{"formula": "BAs", "case": "isolated sheet", "xc": "DFT (PBEsol)", "valence band maximum below the vacuum level [eV]": 5.0}
{"formula": "ScSb3SeTe5", "case": "sheet", "xc": "DFT (LDA)", "remark": "doubtful", "valence band maximum below the vacuum level [eV]": 5.4}
{"formula": "SrSn3O4", "case": "sheet", "xc": "PBE+D3", "remark": "doubtful", "valence band maximum below the vacuum level [eV]": 4.8}
{"formula": "HfZrSe6", "case": "sheet", "xc": "LDA+SOC", "remark": "doubtful", "valence band maximum below the vacuum level [eV]": 5.3}